skippenite (Bi₂Se₂Te), freestanding sheet, 2 monolayers by rev-vdW-DF2 -> electron affinity 5.33 eV
ordered Mg₀.₇₅Zn₀.₂₅O (112̄0) surface (R3̄m), thickness t = 4.5 Å by DFT (PBEsol) -> electron affinity 3.65 eV
hexagonal ZnS (101̄0) surface, thickness t = 6.6 Å by DFT (r2SCAN) -> electron affinity 3.30 eV [measured: ZnS (zincblende, F-43m): electron affinity 3.9 eV]
Zn₃S₂Se (010) surface (Imm2), thickness t = 17.3 Å by DFT (PBEsol) -> electron affinity 3.88 eV
MgZnO2 (P3m1), (11-20) surface, 6.5 Å film by BLYP -> electron affinity 3.23 eV
zinc-blende GaAs (110) surface (F4̄3m), thickness t = 22.0 Å by DFT (r2SCAN) -> electron affinity 4.00 eV [measured: electron affinity 4.07 eV (single crystal, (110) face, photoelectric threshold minus gap)]
TiO₂-II (001) surface, thickness t = 12.2 Å by DFT (LDA) -> electron affinity 4.73 eV [measured: TiO2 (rutile, P42/mnm): electron affinity 4 eV]
wurtzite CdSe (101̄0) surface (P6₃mc), thickness t = 14.9 Å by hybrid DFT (HSE06) -> electron affinity 4.26 eV [measured: CdSe (P63mc): electron affinity 4.95 eV (approximate value)]
ordered Bi₂S₁.₅Te₁.₅ (C2/m), freestanding sheet, 2 monolayers by r2SCAN+rVV10 -> electron affinity 5.00 eV
tetragonal CaC₂ (110) surface, thickness t = 8.1 Å by DFT (PBEsol) -> electron affinity 3.62 eV
In3GaTe4 (Pm), sheet, 2 layers by PBEsol+D3(BJ) (remark: doubtful) -> electron affinity 4.27 eV
BiSbSeTe2 (Pm), sheet, 1 layer by DFT (r2SCAN) (remark: doubtful) -> electron affinity 4.39 eV
sinoite (Si₂N₂O), (010) facet, thickness t = 5.5 Å by PW91 -> electron affinity 3.71 eV
SnO₂ (0001) surface (P3₁21), thickness t = 6.3 Å by DFT (PBEsol) -> electron affinity 6.37 eV [measured: SnO2 (P42/mnm): electron affinity 4.8 eV]
corundum-type In2O3 (R-3c), (0001) surface, 4.9 Å film by PBE0@PBE -> electron affinity 3.93 eV [measured: In2O3 (Ia-3): electron affinity 4.5 eV]
ordered SnS₀.₅Se₁.₅ (Cm), freestanding sheet, 3 monolayers by PBE+D3(BJ) (remark: doubtful) -> electron affinity 5.15 eV
tetragonal scheelite BiVO₄ (001) surface (I4₁/a), thickness t = 11.6 Å by DFT (r2SCAN) -> electron affinity 5.04 eV
α-GeTe (112̄0) surface (R3m), thickness t = 8.3 Å by DFT (PBEsol) -> electron affinity 4.09 eV [measured: GeTe (R3m): electron affinity 4.2 eV (2e+20 carriers per cm³, from Al-Al2O3-GeTe junction, tunnelling)]
SiP, sheet by DFT (PBEsol) -> electron affinity 3.97 eV
InAs, (101̄0) thin film, thickness ≈ 8 Å, P substituted for the outermost As by DFT (PBE) -> electron affinity 4.30 eV
ordered Ge₀.₅Si₀.₅O₂ (001) surface (P4̄2₁m), thickness t = 5.6 Å by DFT (PBE) -> electron affinity 5.13 eV
Sn (0001) surface (P6₃/mmc), 7.7 Å layer with hydrogen surface passivation by RPBE -> electron affinity 4.29 eV
WMo₂S₆, freestanding sheet by DFT (PBE) -> electron affinity 4.23 eV
Ge5Si (Imm2), (100) surface, 4.0 Å film, hydrogen-capped by DFT (PBEsol) -> electron affinity 2.99 eV